Simulation summary

Within r²SCAN+rVV10, AuMgRbSe₂ [Cmme] is found to have a c-axis electron effective mass of 0.32 m0, an electron effective mass along b of 0.35 m0 and an electron effective mass along the a axis of 0.45 m0.
Mo₂AgLaO₈ [I4̄] was studied in r²SCAN, where its electron mass m* in the basal (ab) plane equals 1.3 m0 and its c-axis electron effective mass equals 24 m0.